Compound, Space group, Functional, Remark, Magnetic moment per atom [μB per atom]
LiInI4O12, "P-1, No. 2", r²SCAN+rVV10, -, 0.00
Li13P4N10Br3, Fm-3m, DFT-HSE06, -, 0.00
InGa2AlO6, C2/c, r²SCAN+rVV10, -, 0.00
Sc6SbS5, C2/m, DFT-r2SCAN, -, 0.00
α-Al2BaGe2, -, DFT-r2SCAN, -, 0.00
SnCo10Ge2O16, "R-3m, No. 166", r²SCAN+U, -, 0.41
SnMg24Ca7O32, "Fmmm, No. 69", r²SCAN0, -, 0.00
B2 ZnY, -, DFT-PBEsol, -, 0.00
WErC2, "R-3m, No. 166", DFT-r2SCAN, 4f moments left out, 0.00
PbBa2O4, "Pbam, No. 55", DFT-r2SCAN, -, 0.00
Zn3CuRh2, "Cmmm, No. 65", r²SCAN+rVV10, -, 0.00
PbAc2I2, P-3m1, r²SCAN+rVV10, -, 0.00
GaFeGe, "Fmmm, No. 69", DFT-r2SCAN, -, 0.00
A-type La2O3, -, DFT-r2SCAN, -, 0.00
Ge5As2Te8, "C2, No. 5", r²SCAN+rVV10, -, 0.00
Zn2PtHf, "Cmcm, No. 63", DFT-r2SCAN, -, 0.00